Crystal, System, Functional, Remark, net Bader charge of the silicon atom under attack [e], Bader charge on the leaving C atom [e]
hydrogenated amorphous silicon carbide (SiC:H) with 42% H (modelled as Si40C44H60), "reaction Si-C + CH3OH → Si-OCH3 + H-C of one molecule with one Si-C bond, at one 1.89 Å bond picked for a low product, with the attacked Si bonded to 4 C, and the leaving C to 1 H and 3 Si at angles of 84°, 113° and 116° to the bond, before the molecule comes", r²SCAN+rVV10, the glass is a bond-switching model, 2.78, -2.03